According to dielectric-dependent PBE0, amorphous Sc0.9B0.1O1.5 on GaSb (remark: a learned potential made the glass; this method failed its lab check) has a calculated energy gap of the insulator of 6.049 eV.
According to r²SCAN+rVV10, a BaSe (100) [Fm-3m]/SiO$_2$ (001) [I-42d] stack has a closest atomic contact across the interface of 2.27 Å and an interface dipole potential of -3.14 eV.
At the a dielectric-dependent hybrid+SOC level, the CaSn$_{0.5}$Ti$_{0.5}$O$_3$/K$_{0.5}$Ag$_{0.5}$Ta$_{0.5}$Nb$_{0.5}$O$_3$ interface on LSAT(001) (remark: this method failed a lab check: barrier for electrons) shows a conduction band offset E$_c$(second layer) − E$_c$(first layer) of -1.584 eV.
At the r²SCAN with HSE06 band edges level, a Ni$_2$Si/Si (110) Schottky junction, with segregated B (remark: this method failed its lab check) shows a Schottky barrier to the conduction band of 0.69 eV and a Schottky barrier to the valence band of 0.43 eV.
At the r²SCAN+rVV10 level, a TaN (10-10) [P-6m2]/Bi$_4$Si$_3$O$_{12}$ (110) [I-43d] stack (remark: this method failed a lab check: work of separation) shows a W$_{sep}$ of 0.81 J/m².
According to r²SCAN+rVV10, a CsPbCl$_3$ (110) [Pm-3m]/SrCN$_2$ (01-12) [R-3m] stack has a W$_{sep}$ of 0.44 J/m², a closest atomic contact across the interface of 2.64 Å and an interface dipole potential of 1.74 eV.
At the r²SCAN level, Pt occupying the Ti site at the junction of C49 TiSi$_2$(010) with Si(001) (1.69 x 10^14 cm^-2) (remark: another sort of site lies lower; an idealized interface; this method failed its lab check) shows an n-type SBH of 0.55 eV and a p-type SBH of 0.23 eV.
At the r²SCAN+rVV10 level, a Hf$_5$Ge$_3$ (10-10) [P6$_3$/mcm]/Ca$_3$WO$_6$ (010) [P2$_1$/c] stack shows a closest atomic contact across the interface of 1.91 Å and an interface dipole potential of 0.80 eV.